First-principles data

RbK2Bi (space group Fm-3m), Ba substituting for Rb, 1 in 8; HSE06 (remark: doubtful); total magnetic moment per cell 1 μ_B
ordered HfS₁.₆Se₀.₄, neutral Se vacancy defect (Vac(Se)) in a sheet, 30 atoms per supercell; r²SCAN (remark: doubtful: the moment doesn't fit the electron count, so bands are partly filled on this k-mesh); total magnetic moment per cell 0.667 μ_B; maximum local spin moment 0.197 μ_B
Cu₂FeSnS₄ (space group I4̄2m), Cu-site Zn (Zn(Cu)), 1 in every 8 substituted; r²SCAN (remark: not the ground state); total magnetic moment per cell 15.04 μ_B; maximum local spin moment 3.258 μ_B
RaSnF₆ (space group R3̄), neutral F vacancy defect (Vac(F)), 24 atoms per supercell; r²SCAN; total magnetic moment per cell 1 μ_B
CaZrF₆ (space group Cmme), neutral Ca antisite on the Zr site (Ca(Zr)), 32 atoms per supercell; HSE06; total magnetic moment per cell 2 μ_B
zinc blende ZnS, Zn-site Ta (Ta(Zn)), 1 in every 27 substituted; r2SCAN+D3(BJ)-ATM (remark: doubtful: the moment doesn't fit the electron count, so bands are partly filled on this k-mesh); total magnetic moment per cell 2.75 μ_B; maximum local spin moment 1.300 μ_B
In₂CrMnO₆ (space group P1), O-site S (S(O)) (site 4 of 6), 1 in every 18 substituted; PBEsol; total magnetic moment per cell 21 μ_B; maximum local spin moment 3.418 μ_B
CsGaSe₂ (space group C2/c), neutral Ga vacancy defect (Vac(Ga)), 32 atoms per supercell; r2SCAN+D3(BJ)-ATM; total magnetic moment per cell 1 μ_B; maximum local spin moment 0.248 μ_B
InAsO₄ (space group Cmcm), neutral As vacancy defect (Vac(As)), 36 atoms per supercell; r²SCAN; total magnetic moment per cell 1 μ_B; maximum local spin moment 0.309 μ_B
CaRuO₄ (space group I4₁), neutral Ca self-interstitial (Caᵢ), 24 atoms per supercell; TASK; total magnetic moment per cell 2 μ_B; maximum local spin moment 0.905 μ_B
C₃Se₂Cl₄ (space group P2₁/m), neutral Cl antisite on the Se site (Cl(Se)), 36 atoms per supercell; rVV10; total magnetic moment per cell 1 μ_B; maximum local spin moment 0.169 μ_B
VPtSe4, W substituting for V in a sheet, 1 in 6; r²SCAN; total magnetic moment per cell 5.005 μ_B; maximum local spin moment 1.417 μ_B
Cd2HgZn3S6 (space group P3m1), neutral Cd vacancy (site 1 of 2), 36-atom cell; BEEF-vdW (remark: doubtful: the moment doesn't fit the electron count, so bands are partly filled on this k-mesh); total magnetic moment per cell 1.272 μ_B; maximum local spin moment 0.144 μ_B
Ta₂NbVO₁₀ (space group Amm2), Ta-site Ti (Ti(Ta)) (site 1 of 2), 1 in every 4 substituted; OFR2; total magnetic moment per cell 1 μ_B; maximum local spin moment 0.109 μ_B
In₅GaN₆ (space group P2), In-site Zn (Zn(In)) (site 2 of 3), 1 in every 10 substituted; PBEsol (remark: doubtful: it relaxed to a cell whose proportions differ from the given one's by over 8%); total magnetic moment per cell 0.286 μ_B; maximum local spin moment 0.033 μ_B
MgS (space group P4₂/mnm), S-site P (P(S)), 1 in every 16 substituted; r2SCAN+rVV10; total magnetic moment per cell 0.999 μ_B; maximum local spin moment 0.331 μ_B
SrBiFeTiO₆ (space group R3), O-site F (F(O)) (next to 1 Fe and 1 Ti), 1 in every 24 substituted; PBEsol (remark: not the ground state); total magnetic moment per cell 19 μ_B; maximum local spin moment 3.757 μ_B
HfGeO4 (space group I41/a), H substituting for O, 1 in 16; r2SCAN+D3(BJ)-ATM; total magnetic moment per cell 1 μ_B; maximum local spin moment 0.174 μ_B
Li₂TiF₆ (space group P3̄1m), F-site O (O(F)), x_O = 16.7%; WC; total magnetic moment per cell 1 μ_B; maximum local spin moment 0.510 μ_B
Rb2KTlBr4 (space group P2/m), Te substituting for Br (next to 2 K, 3 Rb and 1 Tl), 1 in 16; TM; total magnetic moment per cell 1 μ_B; maximum local spin moment 0.332 μ_B
ordered Mg₀.₅Hg₀.₅O (space group R3̄m), Mg-site Cu (Cu(Mg)), 1 in every 13 substituted; PBEsol+U+D3; total magnetic moment per cell 1 μ_B; maximum local spin moment 0.618 μ_B
ordered In₀.₅Al₀.₅P₀.₈₇₅As₀.₁₂₅ (space group P2), P-site Sn (Sn(P)) (site 3 of 5), 1 in every 14 substituted; PBEsol (remark: doubtful); total magnetic moment per cell 0.104 μ_B; maximum local spin moment 0.025 μ_B
SnTiF₆ (space group C2/c), neutral H in an interstitial position (Hᵢ), 48 atoms per supercell; r2SCAN+D3(BJ); total magnetic moment per cell 1 μ_B; maximum local spin moment 0.376 μ_B
CaSeO₄ (space group Cmce), O-site F (F(O)) (site 1 of 3), 1 in every 16 substituted; optB88-vdW; total magnetic moment per cell 1 μ_B; maximum local spin moment 0.255 μ_B
BaSrSbI (space group R3m), Sb-site Sn (Sn(Sb)), 1 in every 7 substituted; PBEsol; total magnetic moment per cell 1 μ_B; maximum local spin moment 0.167 μ_B
RbVBr₃ (space group P6₃/mmc), neutral Rb vacancy defect (Va(Rb)), 30 atoms per supercell; PBEsol; total magnetic moment per cell 17 μ_B; maximum local spin moment 2.468 μ_B
BaCrSn₂F₈ (space group P1̄), Sn-site Cu (Cu(Sn)), 1 in every 6 substituted; HLE16; total magnetic moment per cell 11.09 μ_B; maximum local spin moment 3.880 μ_B
Ca2CrPO7 (space group Cm), neutral O vacancy (site 1 of 5), 33-atom cell; r2SCAN+rVV10; total magnetic moment per cell 5 μ_B; maximum local spin moment 1.852 μ_B
AgMnSnSe₄ (space group Imma), Ag-site Pb (Pb(Ag)), 1 in every 4 substituted; HSE06; total magnetic moment per cell 16 μ_B; maximum local spin moment 4.141 μ_B
ScIn₂N₃ (space group Cc), In-site Mg (Mg(In)) (site 2 of 2), 1 in every 12 substituted; HSE06 (remark: doubtful); total magnetic moment per cell 1 μ_B
Al2MnWO8 (space group Cmmm), Cd substituting for Al, 1 in 4; r²SCAN; total magnetic moment per cell 5.001 μ_B; maximum local spin moment 2.571 μ_B
Na₃InCl₆ (space group P3̄1c), neutral Na vacancy defect (Vac(Na)) (site 2 of 2), 40 atoms per supercell; PBEsol; total magnetic moment per cell 1 μ_B; maximum local spin moment 0.073 μ_B